First-principles data

unsupported (0001)-oriented slab of 6 cation layers from the P-3m1 hexagonal polymorph of La2O3, indexed on a 3.9 × 3.9 × 6.1 Å cell, 2×2 cell, bare, doped with 1 Si for La and 1 N for O per 53 Å² cell, dopants in the second cation layer / r2SCAN+rVV10 (remark: not checked against measurements) / mean effective coordination number of Si: 4.0 / mean bond length of Si: 1.689 Å / mean Bader charge of Si: 3.14 e / mean number of cations bound to N: 4 / mean bond length of N: 2.200 Å / mean Bader charge of N: -1.97 e